At the transition-state theory on HSE06-D3(BJ)//r2SCAN+rVV10 level, the reaction [C4H9O3P]H* + Hf(OtBu)4 → [C4H9O3P]Hf(OtBu)3* + tBuOH (Hf(OtBu)4 = tetrakis(tert-butoxo)hafnium) at a full inhibitor layer of butylphosphonic acid (bound by BuPO3H2 + OH* → PC4H10O3* + H2O; 3.4 per nm²) on OH-terminated amorphous SiO2 (4.1 OH nm⁻²) (1.45 nm² slab cell, gas phase at 10 Pa) (remark: not checked against measurements; a chelated product may be lower; crowded by its periodic images; from a constrained structure, not a true saddle; one patch of a glass that a learned potential made; the slab has a lower form; the top may be a constrained point on the way into the layer; with estimated vibrations) shows a log10 of the site-normalised net rate (s⁻¹) at 150 °C, parallel reactions not considered of -6.1, a log10 of the site-normalised net rate (s⁻¹) at 250 °C, parallel reactions not considered of -6.5 and a log10 of the site-normalised net rate (s⁻¹) at 350 °C, parallel reactions not considered of -6.8. At the transition-state theory on optB88-vdW//r2SCAN+rVV10 level, the reaction N-H* + RuCp2 → N-Ru(C5H5)* + CpH (RuCp2 = bis(cyclopentadienyl)ruthenium) at a full inhibitor layer of butanal (bound by butanal → C4H8O*; 0.9 per nm²) on a-Si3N4 slab terminated by NH2 (4.3 nm⁻²) and NH (4.3 nm⁻²) (1.16 nm² slab cell, gas phase at 10 Pa) (remark: not checked against measurements; its edge-sharing tetrahedra may be unusually reactive; one patch of a glass that a learned potential made; the slab has a lower form; with estimated vibrations) shows a log10 of the site-normalised net rate (s⁻¹) at 150 °C, parallel reactions not considered of -17.2, a log10 of the site-normalised net rate (s⁻¹) at 250 °C, parallel reactions not considered of -13.3 and a log10 of the site-normalised net rate (s⁻¹) at 350 °C, parallel reactions not considered of -11.1. At the transition-state theory on r2SCAN+rVV10 level, the reaction MoF6 → MoF5* + F* (with one of the surface's O pulled off it and onto the Mo in the product's settled form) on amorphous HfO2 with a surface F density of 6.7 nm⁻² (1.19 nm² slab cell, gas phase at 10 Pa) (remark: this method missed its lab check on sticking probabilities; includes a rearrangement of the surface; one patch of a glass that a learned potential made; the product can fall back, so it assumes a further step that takes 1 s; the slab has a lower form) shows a log10 of the site-normalised net rate (s⁻¹) at 150 °C, parallel reactions not considered of 4.2, a log10 of the site-normalised net rate (s⁻¹) at 250 °C, parallel reactions not considered of 4.2, a log10 of the site-normalised net rate (s⁻¹) at 350 °C, parallel reactions not considered of 4.2 and a log10 of the site-normalised net rate (s⁻¹) at 450 °C, parallel reactions not considered of 3.4. According to transition-state theory on rev-vdW-DF2//r2SCAN+rVV10, the reaction Hf(NMe2)4 → C8H23HfN4* + H* (by C-H scission; Hf(NMe2)4 = tetrakis(dimethylamido)hafnium) at a full inhibitor layer of butylphosphonic acid (bound by BuPO3H2 → PC4H10O3* + ½ H2; 5.4 per nm²), less one molecule per cell, on W(110) (clean surface) (1.48 nm² slab cell, gas phase at 10 Pa) (remark: not checked against measurements; from a constrained structure, not a true saddle; the final products' energy is unknown; the reference layer relaxed to a lower form; with estimated vibrations) has a log10 of the site-normalised net rate (s⁻¹) at 150 °C, parallel reactions not considered of -53.3, a log10 of the site-normalised net rate (s⁻¹) at 250 °C, parallel reactions not considered of -44.4 and a log10 of the site-normalised net rate (s⁻¹) at 350 °C, parallel reactions not considered of -38.4. At the transition-state theory on optB88-vdW//r2SCAN+rVV10 level, the reaction HfCl4 → HfCl3* + Cl* on bare amorphous Al2O3 substrate (1.11 nm² slab cell, gas phase at 10 Pa) (remark: r2SCAN+rVV10 missed its lab check on sticking probabilities; one patch of a glass that a learned potential made; the product can fall back, so it assumes a further step that takes 1 s) shows a log10 of the site-normalised net rate (s⁻¹) at 150 °C, parallel reactions not considered of 2.1, a log10 of the site-normalised net rate (s⁻¹) at 250 °C, parallel reactions not considered of 1.7, a log10 of the site-normalised net rate (s⁻¹) at 350 °C, parallel reactions not considered of 1.5 and a log10 of the site-normalised net rate (s⁻¹) at 450 °C, parallel reactions not considered of 1.3. At the transition-state theory on rev-vdW-DF2//r2SCAN+rVV10 level, the reaction [C5H7O2]* + HfCp2Cl2 → Cl* + [C5H7O2]Hf(C5H5)2Cl* (HfCp2Cl2 = dichlorobis(cyclopentadienyl)hafnium) at a full inhibitor layer of acetylacetone (enol) (bound by Hacac → C5H7O2* + ½ H2; 2.5 per nm²), less one molecule per cell, on Ru(0001) (clean surface) (1.57 nm² slab cell, gas phase at 10 Pa) (remark: not checked against measurements; the product can fall back, so it assumes a further step that takes 1 s; with estimated vibrations) shows a log10 of the site-normalised net rate (s⁻¹) at 150 °C, parallel reactions not considered of -1.0, a log10 of the site-normalised net rate (s⁻¹) at 250 °C, parallel reactions not considered of -3.6 and a log10 of the site-normalised net rate (s⁻¹) at 350 °C, parallel reactions not considered of -5.3. At the transition-state theory on optB88-vdW//r2SCAN+rVV10 level, the reaction Mo(cht)(CO)3 → C10H7MoO3* + H* (by C-H scission, on the surface's metal atoms; Mo(cht)(CO)3 = tricarbonyl(cycloheptatriene)molybdenum) at a full inhibitor layer of butylphosphonic acid (bound by BuPO3H2 → PC4H10O3* + ½ H2; 5.6 per nm²) on clean TiN(100) surface (1.78 nm² slab cell, gas phase at 10 Pa) (remark: not checked against measurements; a surface atom is drawn up, over an unknown barrier; from a constrained structure, not a true saddle; its electronic state is in doubt; the final products' energy is unknown; with estimated vibrations) shows a log10 of the site-normalised net rate (s⁻¹) at 150 °C, parallel reactions not considered of -113.5, a log10 of the site-normalised net rate (s⁻¹) at 250 °C, parallel reactions not considered of -92.4 and a log10 of the site-normalised net rate (s⁻¹) at 350 °C, parallel reactions not considered of -78.1.